Computed values

beta-LiAl | DFT (PBEsol) (remark: not checked against measurements) | ballistic-limit conductance per cross-sectional area, current crossing the (001) plane: 0.244 ×10¹⁵ S/m² | ballistic-limit conductance per cross-sectional area, current crossing the (110) plane: 0.244 ×10¹⁵ S/m² | ballistic-limit conductance per cross-sectional area, current crossing the (111) plane: 0.238 ×10¹⁵ S/m² | average Sharvin conductance per unit area over all plane orientations: 0.243 ×10¹⁵ S/m²